Compound, Symmetry, Method, Calculated bandgap [eV]
IrPY, #189, optB88-vdW, 0.0